* aluminum nitride AlN, O-Ge pair (O$_\text{N}$–Ge$_\text{Al}$), charge -1, spin 1/2, about C1 symmetry, nucleus: Al with 4 N at 1.85 to 1.90 Å, 3.14 Å from the atom with the most spin: r2SCAN on HSE06 geometries (remark: this charge is never the stable one; the isotropic part lacks core polarization) a$_{iso}$(²⁷Al) 18.9 MHz, ²⁷Al dipolar hyperfine coupling b (A$_{∥}$ = a$_{iso}$ + 2b) 0.86 MHz